{"compound": "F8 Ni2 Pt1", "space_group": "C2/m, No. 12", "method": "LDA+U", "remark": "not the ground state; doubtful", "hole conductivity effective mass (directional harmonic mean) [m₀]": 3.917}
{"compound": "Br4 In1 O1 Ta1", "space_group": "C2, No. 5", "system": "isolated sheet, 4-layer-thick film", "method": "TASK", "E_vac − E_CBM [eV]": 4.82}
{"compound": "Nb1 S8 Se2 W4", "space_group": "Cm, No. 8", "system": "neutral Va_S center (site 1 of 8), relative to the pure elements, supercell of 30 atoms", "method": "optB88-vdW", "remark": "doubtful: it includes the strain energy of another functional's geometry", "E_form [eV]": 3.38}
{"compound": "Hf2TiC2", "space_group": "C2/m", "system": "(001) surface, 11.7 Å film", "method": "GGA-PBEsol", "density of electronic states g(E) within roughly 0.2 eV on either side of the Fermi level [states/eV per atom]": 0.491}
{"compound": "Ba1 O4 Sn3", "space_group": "P-62c, No. 190", "system": "Au_Sn center, 1-in-12 replacement", "method": "GGA-PBEsol", "energy of substitution [eV]": 3.75}
{"compound": "Ca2 Ga2 Sr1 Zn2", "space_group": "R-3m, No. 166", "method": "PET-OMAD-S (machine-learned potential)", "V/N [Å^3/atom]": 24.8}
{"compound": "orthorhombic beryllium silicon nitride", "space_group": "Pna21, No. 33", "system": "W_Si center, 1-in-16 replacement", "method": "HSE06 hybrid DFT", "calculated largest spacing between adjacent energy levels near the Fermi level [eV]": 2.590, "calculated gap between the highest occupied and lowest unoccupied levels [eV]": 2.373, "total spin magnetic moment of the cell [μ_B]": 2}
{"compound": "Ge3 Hf5 N1", "space_group": "P63/mcm, No. 193", "method": "r2SCAN meta-GGA", "density of electronic states g(E) within roughly 0.4 eV on either side of the Fermi level [states/eV per atom]": 0.362}
{"compound": "Al2 Hf3 Nb1", "space_group": "P-3m1, No. 164", "system": "(10-10) face, film 8.3 angstroms in thickness", "method": "r2SCAN+D3(BJ)", "vacuum work function [eV]": 3.83}
{"compound": "B4 Nb3", "space_group": "C2/m, No. 12", "system": "Al_B center (3-fold site), 1-in-20 replacement", "method": "r2SCAN meta-GGA", "cell parameter a [Å]": 4.598, "length of lattice vector b [Å]": 14.26, "unit cell dimension c [Å]": 3.176, "average nearest-neighbor distance at the 3-coordinate dopant site [Å]": 2.030, "ΔV_atom/V_atom [%]": 2.855}
{"compound": "Hf4 Se8 Sn1 Te2", "space_group": "P3m1, No. 156", "system": "Sb_Te center (site 1 of 2), 1-in-6 replacement", "method": "r2SCAN+D3(BJ)", "energy of substitution [eV]": 1.59}
{"compound": "indium antimonide", "space_group": "P3m1, No. 156", "system": "Re_In center, 1-in-18 replacement", "method": "GGA-PBEsol", "energy of substitution [eV]": 3.44}